## rhombohedral SrMgAgZn (R3m)
PET-MAD-S 1.6 (machine-learned potential) results
formation energy: -0.22 eV/atom

## orthorhombic SnSi₅C₄Ge₂ (Pmm2)
GFN1-xTB (tight binding) results
density of states within about 0.4 eV of the Fermi level: 0.055 states/eV per atom